Calculated properties

Crystal, Space group, Functional, Formation energy [eV per atom]
hexagonal Mg4Pt2GaPb, P-6m2, r²SCAN, -0.54